DFT-PBE run on TiTaC2 (P-6m2, No. 187) finished: density of states N(E) averaged over approximately E_F ± 0.2 eV = 0.291 states/eV per atom, average electron speed at the Fermi level = 6.003 10⁵ m/s
DFT-PBEsol run on ordered MnP0.5As0.5 (Pmn21, No. 31), -3% biaxial strain in the (001) plane (remark: doubtful: the average over energy may be far from the value at the Fermi level itself, and can even change the other way) finished: density of states N(E) averaged over approximately E_F ± 0.2 eV = 0.532 states/eV per atom
DFT-PBE run on ordered Ca0.5Sr0.5TiO3 (Pmm2, No. 25), +2.25% uniaxial strain along [100], other dimensions held finished: mean nearest-neighbour (NN) spacing = 2.022 Å, shortest bond length from Ca to its first coordination sphere = 2.424 Å, largest Ca–ligand distance in the first coordination shell = 2.432 Å
DFT-PBEsol run on AuCu5Sn4Bi2 (Cm, No. 8), -2.25% biaxial strain in the (001) plane (remark: doubtful) finished: energy relative to the unstrained structure = 10.42 meV atom⁻¹